Calculated properties

r2SCAN+rVV10 gives tetragonal ZrInBi (P4/nmm) an absorption of a small sphere in water (400 to 700 nm) of 11 μm²/μm³ and an absorption of a small sphere in water (700 to 1350 nm) of 3.1 μm²/μm³.
r2SCAN+rVV10 gives Pb2AsAt (R-3m) an absorption of a small sphere in water (400 to 700 nm) of 6.4 μm²/μm³ and an absorption of a small sphere in water (700 to 1350 nm) of 1.5 μm²/μm³.